Calculated properties

compound & symmetry & system & functional & result \\
\hline
Al$_{2}$SeS & - & sheet, on the lattice of Ga2SeS & PET-MAD-S 1.6 (machine-learned potential) & wavenumber of the lowest-lying optical phonon at the Brillouin zone centre (negative if imaginary) 74.43 cm^-1 \\
GeSi$_{3}$ & No. 31 & +1.5% biaxial strain in the (001) plane & MACE-MPA-0 (machine-learned potential) & wavenumber of the lowest-lying optical phonon at the Brillouin zone centre (negative if imaginary) 104.2 cm^-1 \\
cubic BaCl2 & Fm-3m & +1% uniaxial strain along [001] & PBEsol & wavenumber of the lowest-lying optical phonon at the Brillouin zone centre (negative if imaginary) 129.4 cm^-1; ⟨ε$_{∞}$⟩ 3.023 \\
SrZrN2 & R-3m & - & AM05 & wavenumber of the lowest-lying optical phonon at the Brillouin zone centre (negative if imaginary) 90.74 cm^-1 \\
NiAs-type MoN & P63/mmc & - & PBEsol & wavenumber of the lowest-lying optical phonon at the Brillouin zone centre (negative if imaginary) 159.1 cm^-1 \\
lithium zinc fluoride LiZnF$_{3}$ & No. 62 & - & PBEsol & wavenumber of the lowest-lying optical phonon at the Brillouin zone centre (negative if imaginary) -55.69 cm^-1; ⟨ε$_{∞}$⟩ 2.422; mean long-wavelength refractive index 1.556 \\
MoSSe & P-6m2 & +2% biaxial strain in the (0001) plane & PBE+D3(BJ) & wavenumber of the lowest-lying optical phonon at the Brillouin zone centre (negative if imaginary) 30.54 cm^-1 \\
aluminum indium gallium oxide AlIn$_{2}$GaO$_{6}$ & No. 146 & - & MACE-MPA-0+D3(BJ) (machine-learned potential) & wavenumber of the lowest-lying optical phonon at the Brillouin zone centre (negative if imaginary) 137.7 cm^-1 \\
auricupride (AuCu$_{3}$) & - & +3% uniaxial strain along [001] & CHGNet 0.3.0 (machine-learned potential) & wavenumber of the lowest-lying optical phonon at the Brillouin zone centre (negative if imaginary) 80.40 cm^-1 \\
calcium hydride bromide & No. 129 & +2% biaxial strain in the (001) plane, other dimensions held & SevenNet-l3i5+D3(BJ) (machine-learned potential) & wavenumber of the lowest-lying optical phonon at the Brillouin zone centre (negative if imaginary) 76.09 cm^-1 \\
Sn$_{3}$Ge$_{3}$N$_{8}$ & No. 146 & - & SevenNet-l3i5 (machine-learned potential) & wavenumber of the lowest-lying optical phonon at the Brillouin zone centre (negative if imaginary) 89.46 cm^-1 \\
platinum diselenide & - & sheet & PBE & wavenumber of the lowest-lying optical phonon at the Brillouin zone centre (negative if imaginary) 170.4 cm^-1 \\
ideal beta-cristobalite silica & - & +1% biaxial strain in the (111) plane, other dimensions held & PBEsol & wavenumber of the lowest-lying optical phonon at the Brillouin zone centre (negative if imaginary) 13.98 cm^-1 \\
GaBPSb & No. 156 & - & PBEsol+D3(BJ) & wavenumber of the lowest-lying optical phonon at the Brillouin zone centre (negative if imaginary) 69.98 cm^-1 \\
GaAlSb2 & R3m & - & PET-MAD-S 1.6+D3(BJ) (machine-learned potential) & wavenumber of the lowest-lying optical phonon at the Brillouin zone centre (negative if imaginary) 43.87 cm^-1 \\
magnesium zinc oxide MgZnO$_{2}$ & No. 160 & - & PBEsol & wavenumber of the lowest-lying optical phonon at the Brillouin zone centre (negative if imaginary) 117.1 cm^-1; ⟨ε$_{∞}$⟩ 3.867; mean long-wavelength refractive index 1.967 \\
wurtzite aluminum nitride & - & - & PBE+D3(BJ) & wavenumber of the lowest-lying optical phonon at the Brillouin zone centre (negative if imaginary) 235.0 cm^-1 \\
Al2LuO6Y & I-42m, #121 & - & r2SCAN & wavenumber of the lowest-lying optical phonon at the Brillouin zone centre (negative if imaginary) -190.5 cm^-1 \\
titanium tin oxide TiSnO$_{4}$ & No. 30 & -2.4% uniaxial strain along [010] & PBE & wavenumber of the lowest-lying optical phonon at the Brillouin zone centre (negative if imaginary) 145.2 cm^-1; ⟨ε$_{∞}$⟩ 5.565; mean long-wavelength refractive index 2.359 \\
zinc germanium nitride & No. 156 & +2.4% uniaxial strain along [11-20], other dimensions held & LDA & wavenumber of the lowest-lying optical phonon at the Brillouin zone centre (negative if imaginary) 120.5 cm^-1 \\
SbIn & No. 12 & - & PBEsol & wavenumber of the lowest-lying optical phonon at the Brillouin zone centre (negative if imaginary) 11.19 cm^-1 \\
scandium titanium nitride ScTiN$_{2}$ & No. 123 & - & PET-OMat-S (machine-learned potential) & wavenumber of the lowest-lying optical phonon at the Brillouin zone centre (negative if imaginary) 271.1 cm^-1 \\
hafnium monosilicide & No. 65 & - & LDA & wavenumber of the lowest-lying optical phonon at the Brillouin zone centre (negative if imaginary) 95.53 cm^-1 \\
indium gallium antimonide In$_{3}$GaSb$_{4}$ & No. 215 & - & r2SCAN+rVV10 & wavenumber of the lowest-lying optical phonon at the Brillouin zone centre (negative if imaginary) 40.40 cm^-1 \\